crystal, symmetry, method, result
Sc₂IrPd₃Si₄, P-4m2, r2SCAN meta-GGA, Bader partial charge averaged over Sc sites 1.65 e; Bader partial charge averaged over Ir sites -1.65 e; Bader partial charge averaged over Pd sites -1.27 e; Bader partial charge averaged over Si sites 0.54 e
ordered Rb₀.₅K₀.₅BBr₄, R-3, r2SCAN+rVV10, Bader partial charge averaged over Rb sites 0.87 e; Bader partial charge averaged over K sites 0.87 e; Bader partial charge averaged over B sites 1.53 e; Bader partial charge averaged over Br sites -0.60 e